Calculated properties

Within hybrid DFT (HSE06), In replacing Cd (In_Cd) in Ba2CdSe3 [Pnma, #62] (1 in every 8 substituted) is found to have a theoretical largest energy gap near the Fermi level of 1.834 eV and a theoretical gap between the highest occupied and lowest unoccupied levels of 0.000 eV.